r²SCAN run on a-InGaZnO4, O atom (bonded to 2 In and 1 Zn; 3.45 Å from the defect) at an O vacancy holding one H (charge +1; as H on metal; the missing O was bonded to 1 In, 2 Ga and 1 Zn; nearest metals Ga at 1.8 Å, Zn at 2.1 Å, In at 2.3 Å, Ga at 2.3 Å and Ga at 3.4 Å) (remark: not checked against measurements; a learned potential made the glass; without the cell's charged background, about 0.2 eV higher per unit of positive charge; with the core hole its sign may differ) finished: initial-state contribution to the O 1s binding energy shift from the average over O atoms in the defect-free film = -0.60 eV, change in the atom's initial-state O 1s binding energy on introducing the defect = 0.04 eV